r²SCAN+rVV10 run on a shorted capacitor of polar (Pca21) Hf0.5Zr0.5O2 (001) between W(110) electrodes, 8 cation planes thick, ordered alloy, bcc W strained to fit the film, abrupt single-domain model, polarization counted from cubic fluorite, with Ta in place of the metal of the electrode's first plane at its top interface, polarized toward the top interface, at the interface that the polarization points toward (remark: not checked against measurements) finished: areal density of Zr(film)–Ta(electrode) contacts = 16.4 per nm², minimum Zr(film)–Ta(electrode) interatomic distance d_min = 2.92 Å, average contact length d_avg from zirconium in the film to tantalum in the electrode = 3.38 Å
PBEsol run on (-111) facet of monoclinic HfO2 hydroxylated to 2.3 terminal and 2.3 bridging OH sites per nm², band of the antisymmetric C-H stretch of CH3 bonded to Al (2 modes per cell) at the reacting site after the step O-H* + AlMe3 → O-AlMe2* + CH4, lateral cell size 1.3 nm² (remark: such values missed their lab check in r2SCAN+rVV10; the product may have lower forms) finished: intensity-weighted ⟨ν̃_harm⟩ = 3018 cm^-1